DFT results

1. N_O in amorphous Ga-Zn oxide (Ga:Zn = 2:1), at an O site originally bonded to Ga at 1.94 Å, Zn at 1.97 Å, Zn at 1.98 Å, Ga at 2.13 Å: HISS (remark: a learned potential made the glass; not checked against measurements, and a related check on crystals missed; one site in one model; includes a lasting rearrangement of the glass) (-/+) charge transition level below the CBM 2.13 eV, (-/+) charge transition level above the VBM 1.88 eV
2. interstitial molecular O<sub>2</sub> in low-density amorphous InGaZnO<sub>4</sub> (ρ = 4.75 g/cm³), at a site beside a void where it rests at charge 0 as a triplet O2 molecule, with O bonded to Zn at 2.42 Å, and O bonded to no metal: HISS (remark: a learned potential made the glass; not checked against measurements, and a related check on crystals missed; one site in one model) (2-/0) charge transition level below the CBM 0.69 eV, (-/0) charge transition level below the CBM 0.84 eV, (2-/-) charge transition level below the CBM 0.55 eV
3. interstitial H in a non-crystalline In-Sn-Zn mixed oxide (In:Sn:Zn = 1:1:1 by moles of metal), 150-atom sample no. 6: DD-PBE0 (remark: a learned potential made the glass; not checked against measurements) (+1/-1) CTL below the CBM (minimum-energy site for each charge, hydridic H only at -1) -1.04 eV, E<sub>CBM</sub> − ε(+1/-1), each charge state in its own ground-state site -0.55 eV
4. interstitial H in amorphous In-Al-Zn oxide (In:Al:Zn = 3:1:2), mean over sites: DD-PBE0 (remark: a learned potential made the glass; not checked against measurements; some of its traps are shallow in r2SCAN, and may ionise in a larger cell) (-/+) charge transition level below the CBM -0.24 eV, (+1/-1) charge transition level below the conduction band minimum, after any downhill hop in each charge state -0.25 eV
5. F_O in amorphous Ga-Zn oxide (Ga:Zn = 1:2), at an O site originally bonded to Ga at 1.85 Å, Zn at 2.01 Å, Zn at 2.01 Å, Zn at 2.10 Å: HSE06 (remark: a learned potential made the glass; not checked against measurements; one site in one model; may include the glass's own relaxation) (-/+) charge transition level below the CBM 0.02 eV
6. molecular O<sub>2</sub> trapped interstitially in an amorphous In/Ga/Zn oxide, In:Ga:Zn = 4:2:3, at a site beside a void where it rests at charge 0 as a triplet O2 molecule, with O bonded to Zn at 2.32 Å, Zn at 2.37 Å, and O bonded to Zn at 2.23 Å: HISS (remark: a learned potential made the glass; not checked against measurements, and a related check on crystals missed; one site in one model; includes a lasting rearrangement of the glass) (2-/-) charge transition level below the CBM 0.64 eV
7. interstitial H in a non-crystalline In-Sn-Zn mixed oxide (In:Sn:Zn = 4:1:1 by moles of metal), 150-atom sample no. 2: HSE06 (relaxed in HSE06) (remark: a learned potential made the glass; not checked against measurements; the RPA puts such levels lower in energy) (+1/-1) CTL below the CBM (minimum-energy site for each charge, hydridic H only at -1) -1.25 eV, E<sub>CBM</sub> − ε(+1/-1), each charge state in its own ground-state site -1.04 eV
8. O vacancy in amorphous In–Si–O with a cation ratio In:Si of 14:1, mean over sites: DD-PBE0 (remark: a learned potential made the glass; not checked against measurements; leaves out sites that trap nothing, so probably too deep for the whole film; some of its traps are shallow in r2SCAN, and may ionise in a larger cell) (0/2+) charge transition level below the CBM -0.41 eV, (+2/0) charge transition level below the conduction band minimum, after any downhill hop in each charge state -0.44 eV, +2/0 charge transition level below the conduction-band edge, without any site change between charge states -0.10 eV
9. interstitial hydrogen in amorphous tin zinc oxide (Sn:Zn = 1:2), mean over samples: DD-PBE0 (remark: a learned potential made the glass; not checked against measurements; some of its traps are shallow in r2SCAN, and may ionise in a larger cell) E<sub>CBM</sub> − ε(+1/-1), each charge state in its own ground-state site -0.01 eV
10. an interstitial O2 molecule in amorphous In-Ga-Zn oxide (In:Ga:Zn = 1:3:2), at a site beside a void where it rests at charge 0 as a triplet O2 molecule, with O bonded to no metal, and O bonded to no metal: r²SCAN (remark: a learned potential made the glass; not checked against measurements, and a related check on crystals missed; one site in one model) (2-/-) charge transition level below the CBM 0.57 eV
11. H_int in a-InGaSnZnO, In:Ga:Sn:Zn = 2:1:1:2, 145-atom sample no. 2: HSE06 (remark: a learned potential made the glass; not checked against measurements; the RPA puts such levels lower in energy) (+1/-1) CTL below the CBM (minimum-energy site for each charge, hydridic H only at -1) -1.25 eV
12. fluorine substituting for oxygen in amorphous indium gallium zinc oxide (In:Ga:Zn = 5:1:3), at an O site originally bonded to Zn at 1.99 Å, In at 2.08 Å, Zn at 2.12 Å, In at 2.19 Å: HISS (remark: a learned potential made the glass; not checked against measurements; one site in one model; one of its charges may have a lower form; may include the glass's own relaxation) (-/+) charge transition level below the CBM -0.72 eV
13. interstitial O in a non-crystalline In-Ga-Zn mixed oxide (In:Ga:Zn = 5:1:6 by moles of metal), at a site where it rests at charge 0 as a peroxide ion, with O bonded to Zn at 1.97 Å, Zn at 1.99 Å, and O bonded to In at 2.15 Å, In at 2.24 Å: HSE06 (remark: a learned potential made the glass; not checked against measurements, and a related check on crystals missed; a single hole may be bound too weakly; one site in one model; a lower form of another sort isn't counted) (-/0) charge transition level below the CBM -0.11 eV
14. interstitial hydrogen in amorphous indium tin oxide (In:Sn = 5:1), mean over sites: HSE06 (remark: a learned potential made the glass; not checked against measurements; the RPA puts such levels lower in energy; some of its traps are shallow in r2SCAN, and may ionise in a larger cell) (-/+) charge transition level below the CBM -1.21 eV, (+1/-1) charge transition level below the conduction band minimum, after any downhill hop in each charge state -1.21 eV
15. rhombohedral LN in R3c, P atom occupying a Li lattice site: DD-RSH-CAM (+/2+) charge transition level below the CBM 1.07 eV, (0/+) charge transition level below the CBM 0.23 eV
16. F_O in a-Ga<sub>2</sub>O<sub>3</sub>, mean over sites: r²SCAN (remark: a learned potential made the glass; not checked against measurements) (-/+) charge transition level below the CBM -0.25 eV